| Crystal | Space group | Method | Remark | Result |
|---|---|---|---|---|
| barium tin arsenide Ba4SnAs4 | P42/nmc | r2SCAN+rVV10 | - | elastic constant (C11) 63.7 GPa; elastic constant (C12) 33.4 GPa; elastic constant (C13) 25.3 GPa; elastic constant (C33) 62.9 GPa; elastic constant (C44) 16.5 GPa; elastic constant (C66) 31.1 GPa |
| barium rhodium iridium antimonide BaRhIrSb2 | I-4m2 | r2SCAN+rVV10 | - | nearest neighbours (Ir–Sb) 2.60 Å; nearest neighbours (Rh–Sb) 2.60 Å; nearest neighbours (Ba–Sb) 3.55 Å |
| La3As2 | R-3m | r2SCAN+rVV10 | - | states at the Fermi level per eV per atom of its element (La 5d) 0.41; states at the Fermi level per eV per atom of its element (La 4f) 0.048; states at the Fermi level per eV per atom of its element (As 4s) 0.006; states at the Fermi level per eV per atom of its element (As 4p) 0.054 |
| Ag2In2Ga | C2/m | DFT-r2SCAN | elastically unstable | elastic constant (C11) 80.6 GPa; elastic constant (C12) 38.8 GPa; elastic constant (C13) 46.3 GPa; elastic constant (C22) 102 GPa; elastic constant (C23) 48.1 GPa; elastic constant (C33) 95.4 GPa |
| Ti3Ga2Al | C2/c | DFT-r2SCAN | - | reflectance (450 nm) 53 %; reflectance (550 nm) 54 %; reflectance (633 nm) 54 %; reflectance (650 nm) 54 % |
| zinc cobalt oxide ZnCoO3 | C2/c | r2SCAN+U | - | elastic constant (C11) 226 GPa; elastic constant (C12) 131 GPa; elastic constant (C13) 110 GPa; elastic constant (C22) 319 GPa; elastic constant (C23) 135 GPa; elastic constant (C33) 316 GPa |
| PbBaP2O7 | Pnma | r2SCAN + spin-orbit coupling | - | r2SCAN gap with the coupling 4.56 eV |
| CaO2 (calcium peroxide) | Cmcm | DFT-HSE06 | - | calculated least direct gap 5.02 eV; calculated band gap with spin-orbit coupling 4.43 eV |
| La2AgSn3 intermetallic | Fmmm | DFT-r2SCAN | - | resistivity times mean free path along worst axis 46.3 ×10⁻¹⁶ Ω m² |
| barium gold vanadium telluride BaAuVTe3 | P21/m | r2SCAN+rVV10 | - | plasma frequency 1.48 eV; rms Fermi velocity 2.69 ×10⁵ m/s; resistivity times mean free path 71.5 ×10⁻¹⁶ Ω m²; lowest plasma frequency 0.50 eV; highest plasma frequency 2.42 eV; resistivity times mean free path along best axis 28.8 ×10⁻¹⁶ Ω m² |
| MgCu2Zn9 intermetallic | P6/mmm | DFT-r2SCAN | - | width of hyperbolic range 0.00 eV; mean interband ε2 from 800 to 2500 nm 43 |
| Hf2Zn3Ga3 intermetallic | Pmmm | DFT-r2SCAN | - | reflectance (450 nm) 57 %; reflectance (550 nm) 56 %; reflectance (633 nm) 51 %; reflectance (650 nm) 50 % |
| Ac2SI2 | R-3m | r2SCAN+rVV10 | - | mean Bader charge (Ac) 1.64 e; mean Bader charge (S) -1.79 e; mean Bader charge (I) -0.74 e |
| Ti4Zn3Ga intermetallic | Pmmm | DFT-r2SCAN | - | states at the Fermi level 0.45 per eV per atom |
| calcium rhodium arsenide CaRh6As4 | P-6m2 | DFT-r2SCAN | - | unscreened plasma energy of free electrons 2.97 eV; lowest plasmon 21.51 eV; sunlight absorbed by an opaque piece 48 %; daylight through a 10 nm film 21 %; width of hyperbolic range 0.00 eV; mean interband ε2 from 800 to 2500 nm 26 |
| Mg5HfIr6 intermetallic | Cmmm | DFT-r2SCAN | - | states at the Fermi level 0.34 per eV per atom |